First-principles data

Compound  Symmetry  System  Functional  Remark  Result
Nb6CrGa  Pm-3  -  r²SCAN  -  Curie temperature 841 K
Al2ZnIr2CoZr3  Amm2  -  r²SCAN  -  quadrupole coupling size (Ir) 753 MHz; highest NQR line (Ir) 378 MHz
Ru3ScBa4O12  R-3m  -  r²SCAN+SOC  -  magnetic anisotropy constant 0.50 MJ/m³; magnetic anisotropy energy 0.29 meV per magnetic atom
SrFeC2O6  P-1  -  r²SCAN+U shifted to the HSE06 gap  -  refractive index at long wavelengths 1.70; electronic permittivity 2.90; refractive index at 589 nm 1.72; birefringence at long wavelengths 0.194; birefringence at 589 nm 0.208; Abbe number 48
GaAu2Sr  R-3m  -  r²SCAN  -  daylight through a 10 nm film 47 %
Y2Ba3O6  I4/mmm  Cl_{O} defect, site 4e at 0 0 0.3, in the growth that favours it most  r²SCAN with HSE06 band edges  further charges may be stable  formation energy with Fermi level in mid gap -0.21 eV
parawollastonite (CaSiO3)  P21/c  interstitial O, in the growth that favours it most  r²SCAN with HSE06 band edges  -  formation energy with Fermi level at valence band top (charge +2) 0.62 eV
CuNiP2O7  C2  -  r²SCAN+U  -  rms displacement along one axis at 298 K (Cu) 0.107 Å; rms displacement along one axis at 298 K (Ni) 0.084 Å; rms displacement along one axis at 298 K (P) 0.065 Å; rms displacement along one axis at 298 K (O) 0.096 Å
SnPt6Ba2B  R-3m  -  r²SCAN  -  field gradient Vzz (Ba) -0.94 ×10²¹ V/m²; quadrupole coupling size (Ba) 5.37 MHz; highest NQR line (Ba) 2.68 MHz; field gradient Vzz (Pt) -16.2 ×10²¹ V/m²; field gradient's asymmetry (Pt) 0.02
beta-mercuric chromate  -  -  r²SCAN  -  field gradient Vzz (Hg) -5.96 ×10²¹ V/m²; field gradient's asymmetry (Hg) 0.77; quadrupole coupling size (Hg) 55.8 MHz; highest NQR line (Hg) 30.6 MHz
Ce2NiS4  P21/m  -  r²SCAN  -  mean Bader charge (Ce) 1.88 e; mean Bader charge (Ni) 0.43 e; mean Bader charge (S) -1.05 e
AuNi2Fe  Pmmm  -  r²SCAN  -  field gradient Vzz (Au) -9.55 ×10²¹ V/m²; field gradient's asymmetry (Au) 0.86; quadrupole coupling size (Au) 126 MHz; highest NQR line (Au) 70.5 MHz
Cr4FeCoS8  F-43m  -  r²SCAN  -  net magnetic moment 0.36 μB/atom
HgPF6I  P1  -  r²SCAN+rVV10 shifted to the HSE06 gap  -  Abbe number 10
IrBi2LiO6  P2_1/c  -  r²SCAN  -  field gradient Vzz (Ir) 3.95 ×10²¹ V/m²; field gradient's asymmetry (Ir) 0.72; quadrupole coupling size (Ir) 78.0 MHz; highest NQR line (Ir) 42.3 MHz
PdIr2Fe3  P4/mmm  193Ir Mössbauer spectrum  r²SCAN  -  quadrupole splitting (Ir) 1.38 mm/s; field gradient Vzz (Ir) 8.94 ×10²¹ V/m²; field gradient's asymmetry (Ir) 0.00
AuRhTa2  P4/mmm  -  r²SCAN  -  quadrupole coupling size (Au) 320 MHz; highest NQR line (Au) 160 MHz
BiTlSeCl2  Cmcm  -  r²SCAN+rVV10 shifted to the HSE06 gap  -  direct absorption at 589 nm 57 per μm
Os2CuF12  P-1  -  r²SCAN+U+rVV10  -  quadrupole coupling size (Os) 173 MHz; highest NQR line (Os) 94.9 MHz
C23H27N3O3S  P1  -  r²SCAN+rVV10 shifted to the HSE06 gap  -  refractive index at 589 nm 3.04
CoY2C4  Ibam  -  r²SCAN  -  Curie Weiss temperature 180 K
MnV3  R-3m  -  r²SCAN  -  mean spins with what they induce (Mn) 1.64 μB
HgGa4Sb4Te  R3m  O on Sb's site, site 3a at 0 0 0.05  HSE06  -  transition level above valence band (+1/-1) 0.24 eV; transition level below conduction band (+1/-1) 0.33 eV
Sr4Ba3O7  Immm  La_{Ba} defect, site 2a at 0 0 0  r²SCAN with HSE06 band edges  further charges may be stable  transition level above valence band (+1/0) 3.85 eV
Fm-3m CeO2(111) on P63mc ZnS(0001)A [4H polytype]  -  -  r²SCAN+rVV10  -  work of separation 1.12 J/m²; shortest distance across 2.03 Å; interface dipole -0.79 eV
BeMgS2  I-42d  -  r²SCAN  -  refractive indices for light polarised (across c) 2.091; refractive indices for light polarised (along c) 2.088
CrAl2S4  P-1  -  r²SCAN+SOC  -  orbital moments (spins along [1 −0.90 −0.16], Cr) -0.007 μB
AuP  Imma  -  r²SCAN  -  field gradient Vzz (Au) -59.6 ×10²¹ V/m²; field gradient's asymmetry (Au) 0.09; quadrupole coupling size (Au) 788 MHz; highest NQR line (Au) 395 MHz
AlAs0.8125Sb0.1875/In0.5625Al0.4375As heterostructure, strained to AlAs0.8125Sb0.1875 (001)  -  -  HSE06+SOC  -  electron barrier from the first layer into the second -0.247 eV
vanadium(V) oxyfluoride  P2_1/c  -  r²SCAN+rVV10  -  rms displacement along one axis at 298 K (V) 0.093 Å; rms displacement along one axis at 298 K (O) 0.108 Å; rms displacement along one axis at 298 K (F) 0.120 Å
tetraindium tritelluride  Pnnm  p-type carriers  r²SCAN+SOC  The undoped crystal's own electrons and holes change the coefficient by 10 μV/K or more up to 10¹⁸ per cm³ at 600 K and up to 10¹⁹ at 900 K, and the second set's often at heavier doping and lower temperature too. Those values, of which some even have their sign reversed, hang on the gap, and on giving electrons and holes the same relaxation time. r2SCAN usually makes a gap too narrow. HSE06 gives these bands a gap of 0.44 eV  highest power factor over relaxation time (300 K) 3.9 ×10¹⁰ W/(m K² s); highest power factor over relaxation time (600 K) 8.9 ×10¹⁰ W/(m K² s); highest power factor over relaxation time (900 K) 15 ×10¹⁰ W/(m K² s)
ZnAgSr6  I4/mmm  -  r²SCAN  -  resistivity times mean free path along worst axis 46.0 ×10⁻¹⁶ Ω m²